Computed values

With RPBE, we obtain for interstitial F at the Σ3 (111)[1-10] symmetric tilt grain boundary in CsCl-type NiAl (one solute atom per 0.57 nm²) (remark: not checked against measurements) a ΔE_seg for the preferred segregation site, vs an interstitial site in bulk NiAl (<0 = bound) of -1.35 eV. With r2SCAN+rVV10, we obtain for Ca/Ti co-substituted wurtzite AlN with cation-site fractions of 16.7% Ca and 16.7% Ti ((0001) growth plane, -1% biaxial strain, disorder represented by a single quasi-random Al32Ca8Ti8N48 supercell) (remark: not checked against measurements) a cell parameter a of 3.217 angstrom and a c-axis length of 5.145 angstrom. Calculations on an O atom (bonded to 1 In and 3 Zn; 3.93 Å from the defect) at interstitial H (charge -1; as H on metal; nearest metals Zn at 1.6 Å, Zn at 2.0 Å, Zn at 2.5 Å, Zn at 2.7 Å and Zn at 3.1 Å) in amorphous indium gallium zinc oxide with an atomic ratio of In:Ga:Zn = 1:1:4 with DFT (r2SCAN) (remark: such values missed their lab check; a learned potential made the glass; usually not the lowest form at this charge) yield a NQCC C_Q for ¹⁷O of 2.17 MHz and an EFG asymmetry parameter η of 0.88. Calculations on dissociative electron attachment to gas-phase HfOF yielding HfO⁻ + F with PBE0-D3(BJ)//ωB97X-D3(BJ) (remark: not checked against measurements) yield a thermochemical threshold at 0 K of 5.18 eV. With PBE0-D3(BJ)//ωB97X-D3(BJ), we obtain for the process AuCl(CO)(g) + e⁻ → Au(CO)(g) + Cl⁺(g) + 2e⁻ (remark: not checked against measurements) a thermochemical threshold at 0 K of 17.59 eV. With B3LYP-D4/C-PCM, we obtain for the second transition state in the aqueous cleavage of the Ge-S bond of Ge(OH)3-SGeH3 (a cluster model of sulfur-passivated germanium) by HF with H3O⁺ (3 further explicit waters, etchant at 1 mol/L, its parts already together, associative path; at this point: H transfer) a Ge(central)–S(leaving) bond length of 2.428 angstrom and an unsigned wavenumber of the imaginary mode of 535 cm^-1. With HSE06 on r2SCAN geometries, we obtain for an O atom (bonded to 4 Zn at 1.89 to 2.00 Å) in amorphous InGaZnO4 (defect-free, quenched sample 1) (remark: such values missed their lab check; a learned potential made the glass) a NQCC C_Q for ¹⁷O of -2.45 MHz. With ωB97M-V//ωB97X-D3(BJ), we obtain for gaseous AlEt3 (name: triethylaluminium) (remark: not checked against measurements; the ion is at best metastable) an EA_adiab of -0.08 eV and an anion VDE of 0.62 eV. Calculations on an In atom (with a share of the trapped electrons; neighbours O at 2.10, 2.21, 2.22 and 2.64 Å; nearest metal Zn at 2.60 Å; 1.75 Å from the defect) at an O vacancy holding one H (charge -1; as H on metal; the missing O was bonded to 2 Ga and 1 Zn; nearest metals In at 1.8 Å, Zn at 2.1 Å, Ga at 2.7 Å, In at 3.0 Å and Ga at 3.1 Å) in amorphous indium gallium zinc oxide with an atomic ratio of In:Ga:Zn = 1:1:2 with HSE06 ΔSCF on r2SCAN geometries (remark: not checked against measurements; a learned potential made the glass; it may ionize in a larger cell; metals trap two of the electrons, and in HSE06 such forms are almost never as stable as charge +1; without the cell's charged background, about 0.2 eV higher per unit of positive charge) yield an In 3d chemical shift in binding energy, referenced to the average of all In sites in the defect-free film of -0.73 eV. Calculations on the reaction cyclo[CH2CHCHCHCHCH]* → C6H6* + H* on Si-terminated TiSi(210) (axes b < c < a) with rev-vdW-DF2 (remark: this method missed its lab check) yield an activation energy from the adsorbed reactant of 0.51 eV. With r2SCAN+rVV10 on rescaled r2SCAN geometries, we obtain for H trapped at a vacancy of Ru in RuO2 in P42/mnm (remark: not checked against measurements; run without spin, though r2SCAN would give the crystal moments; it has a very soft mode at the vacancy, so its vibrations are rough) a log₁₀ c_v for 50% H trapping at 100 °C (c_v in vacancies per host atom) of -19.7, a log₁₀ c_v for 50% H trapping at 400 °C (c_v in vacancies per host atom) of -11.3 and a log₁₀ c_v for 50% H trapping at 800 °C (c_v in vacancies per host atom) of -7.5. Calculations on the reaction Si-CH3 + NH3 → Si-NH2 + CH4 of one molecule with one Si-CH3 bond in hydrogenated amorphous silicon carbonitride (SiCN:H) with 39% H (modelled as Si36N22C28H54) (at one 1.86 Å bond picked for a low transition state, with the attacked Si bonded to 2 N and 2 C, and the leaving C to 3 H and 1 Si at angles of 110°, 111° and 112° to the bond) with r2SCAN+rVV10 (remark: the glass is a bond-switching model) yield a zero-point correction ΔE_ZPE for the intact molecule adjacent to the bond before reaction (vs. isolated molecule and pristine glass) of 0.05 eV, a ZPE of the transition state minus that of the free gas and the empty glass of -0.05 eV and a zero-point contribution to the reaction energy (referenced to the isolated molecule and the empty glass, by-product in the gas phase) of 0.00 eV. Calculations on substitutional Sn on the B site in c-BP with DFT (r2SCAN) yield a Q_Bader(Sn), q = +1 of 1.02 e. Calculations on BH3 on α-quartz SiO2(0001) with 9.7 geminal silanols per nm² (non-dissociative adsorption, θ = 0.70 nm⁻²) with HSE06-D3//r2SCAN+rVV10 (remark: the same calculation in r2SCAN+rVV10 missed its lab check; counts from the monomer, though the vapour can be largely dimers) yield an adsorption energy, negative when adsorption is favourable of -0.97 eV. With DFT (r2SCAN), we obtain for vacancy-mediated Ti self-diffusion in Ti2N in P42/mnm (matrix self-diffusion) (remark: not checked against measurements; activation energies built on it missed their lab check) an activation energy for migration in three dimensions of 2.41 eV. Calculations on an O atom (bonded to 2 Ga and 1 Zn; 2.70 Å from the defect) at an O vacancy holding two H (charge +2; as one H on metal and a hydroxyl; the missing O was bonded to 3 Ga; nearest metals Ga at 1.6 Å, Ga at 2.0 Å, Ga at 2.7 Å, Ga at 3.4 Å and Ga at 3.4 Å) in amorphous Ga-Zn-O with Ga:Zn = 2:1 with HSE06 on r2SCAN geometries (remark: such values missed their lab check; a learned potential made the glass; includes a lasting rearrangement of the glass) yield a NQCC C_Q for ¹⁷O of 5.44 MHz.